DFT results

According to LAK, monoclinic ordered AlAs0.5P0.25Sb0.25 (space group Cm) (remark: doubtful: it includes the strain energy of another functional's geometry) has a heat of formation of -0.49 eV/atom.
According to PBE+D3(BJ), the (0001) surface plane of hexagonal BaSn3 (space group P63/mmc) (8.1 Å thick) has a vacuum work function of 3.52 eV.
At the DFT (PBEsol) level, the (1 0 0) surface plane of orthorhombic VSnO4 (space group Cmmm) (13.0 Å thick) shows a mean distance to the closest neighbouring atom of 1.900 Å, a z_max − z_min of the slab's atomic positions of 12.85 Å and a minimum distance between any two atoms of 1.744 Å.
According to DFT-LDA, NbSnSeS3 (space group Pm) (remark: doubtful: it includes the strain energy of another functional's geometry) has a mixing energy relative to NbSnS4 and NbSnSe4 in the P2/m structure of -0.482 meV atom⁻¹.